1. BiTaOF6 (P21/m): HSE06, on the structure from r2SCAN electronic permittivity in HSE06 2.94
2. cubic K2SiF6 (Fm-3m): HSE06, on the structure from r2SCAN+rVV10 electronic permittivity in HSE06 1.87